Calculated properties

Formula & Space group & Method & Remark & Alloy formation enthalpy from the P63/mmc parent compounds LaSF and LuSF [meV/atom] \\
\hline
La3LuS4F4 & Imm2 & LDA & doubtful: it includes the strain energy of another functional's geometry & 20.93 \\